First-principles data

Formula  Case  Theory  Remark  Result
amorphous InGaZnO4 with 6.9 OH per nm²  surface Zn atom (bonded to 4 O, and to F of the adsorbate; 1.3 Å below the adsorbate-free surface's top heavy atom) beside reacted F2 (split into F (on Ga and Zn) and F (on Ga)), coverage 0.86 per nm²  r2SCAN ΔSCF on r2SCAN+rVV10 geometries  its lab check passed, but had no case like this; one small patch, and a learned potential made the glass; the surface is metastable, as it has a lower form; its calibration, in a metal, may not carry over; other products may be lower  Zn 2p3/2 core-level binding energy (CLBE, from the surface's pre-adsorption vacuum level, aligned to one measured peak) 1026.19 eV
reactant complex of the gas-phase reaction Ru(dmbd)(CO)2 + SiH3NHSiH3 → RuH(N(SiH3)2)(dmbd)(CO)2  singlet; second reactant: a molecular model of an imide bridge; surface modeled: silicon nitride; dmbd: 2,3-dimethylbutadiene  ωB97X-D3(BJ)  -  entropy minus the summed entropies of the isolated reactants, all at 1 bar and 298 K -207.4 J/(mol K); length of the extra ruthenium-silicon bond connecting the two reaction partners 2.42 Å; Mayer bond order of the additional Ru–Si bond between the two reactants 0.71; length of the extra ruthenium-hydrogen bond connecting the two reaction partners 1.63 Å; Mayer bond order of the additional Ru–H bond between the two reactants 0.56; sum of Hirshfeld atomic charges Σq over the fragment from reactant 1 0.16 e
5-layer stack of WS2 in AbA BcB AbA BcB CaC stacking  anion positions in capital letters, lowest atomic plane first  DFT-LDA  not checked against measurements; the LDA lacks long-range dispersion  interlayer binding energy per interface 12.10 meV/Å²
antipolar orthorhombic Pbca Hf$_{0.5}$Zr$_{0.5}$O$_2$ with cation fractions of 12.5% aluminum and 12.5% tantalum  cell and ions relaxed to zero stress, single Hf$_{12}$Zr$_{12}$Al$_4$Ta$_4$O$_{64}$ SQS cell  r2SCAN+rVV10  -  effective number of nearest neighbors of Al 5.2; mean bond distance of Al to its bonded neighbours 1.948 Å; effective number of nearest neighbors of Hf 6.8; mean bond distance of Hf to its bonded neighbours 2.128 Å; effective number of nearest neighbors of Zr 6.7; mean bond distance of Zr to its bonded neighbours 2.138 Å